DFT results

r2SCAN-L gives Nb3Al2Mo4 (P-3m1) a density of states within about 0.2 eV of the Fermi level of 0.648 states/eV per atom. r2SCAN gives orthorhombic Zr3Fe2Cu (Cmmm, orthorhombic) a density of states within about 0.2 eV of the Fermi level of 0.585 states/eV per atom. optB88-vdW predicts that monoclinic FeV2S6 (C2/m, monoclinic) (+2% uniaxial strain along [010], other dimensions held) has a density of states within about 0.2 eV of the Fermi level of 0.418 states/eV per atom. r2SCAN gives tetragonal CaAuGa6 (P4/mmm, tetragonal) (+1.5% biaxial strain in the (001) plane) (remark: doubtful: the k-mesh, or the interpolation on it, may be too coarse) a density of states within about 0.2 eV of the Fermi level of 0.293 states/eV per atom. PBEsol predicts that rhombohedral Nb2PtCo3 (R-3m, rhombohedral) (+1% uniaxial strain along [1-100]) has a density of states within about 0.2 eV of the Fermi level of 1.510 states/eV per atom, an energy relative to the unstrained cell of 1.336 meV/atom and a uniaxial stress, positive in tension of 3.228 GPa. PBEsol gives rhombohedral AuInSn (R3m, rhombohedral) a density of states within about 0.2 eV of the Fermi level of 0.432 states/eV per atom. HSE06 predicts that Zr4O2SbS (P-6m2) (+1.5% shear strain between [0001] and [1-100]) has a density of states within about 0.2 eV of the Fermi level of 0.366 states/eV per atom, an energy relative to the unstrained cell of 0.888 meV/atom and a shear stress of 1.198 GPa. r2SCAN gives tetragonal TiAg5 (P4/mmm, tetragonal) a density of states within about 0.2 eV of the Fermi level of 0.455 states/eV per atom, a spin polarisation near the Fermi level of 13.54 % and a largest spin moment on one atom of 0.985 μB. TM gives B2 RuGa (Pm-3m, cubic) (+0.75% biaxial strain in the (001) plane) a density of states within about 0.2 eV of the Fermi level of 0.879 states/eV per atom, a mean Fermi velocity of 4.864 10⁵ m/s, an energy relative to the unstrained cell of 1.664 meV/atom and a mean in-plane stress, positive in tension of 2.477 GPa. PBEsol predicts that Nb2RhCo3 (R-3m) (remark: doubtful: the average over energy may be far from the value at the Fermi level itself, and can even change the other way) has a density of states within about 0.2 eV of the Fermi level of 1.546 states/eV per atom. PBEsol predicts that cubic NbCoPtAl (F-43m, cubic) has a density of states within about 0.2 eV of the Fermi level of 0.885 states/eV per atom, a mean Fermi velocity of 2.532 10⁵ m/s, a spin polarisation near the Fermi level of -50.91 % and a largest spin moment on one atom of 1.184 μB. r2SCAN predicts that cubic Cu3AsS4 (P-43m, cubic) (+1% biaxial strain in the (111) plane) has a density of states within about 0.2 eV of the Fermi level of 0.290 states/eV per atom, an energy relative to the unstrained cell of 1.493 meV/atom and a mean in-plane stress, positive in tension of 1.447 GPa. LDA predicts that hexagonal ZrRhAl (P-62m, hexagonal) has a density of states within about 0.2 eV of the Fermi level of 0.610 states/eV per atom. optB88-vdW gives WHf2Se3Te3 (Cm) (at 4 GPa) a density of states within about 0.2 eV of the Fermi level of 0.472 states/eV per atom. HSE06 gives CsCl-type LaIn (Pm-3m) a density of states within about 0.2 eV of the Fermi level of 0.354 states/eV per atom and a mean Fermi velocity of 4.543 10⁵ m/s. r2SCAN predicts that MoIrCo5Al (Amm2) (-1.5% biaxial strain in the (100) plane) (remark: doubtful: the average over energy may be far from the value at the Fermi level itself, and can even change the other way) has a density of states within about 0.2 eV of the Fermi level of 1.083 states/eV per atom.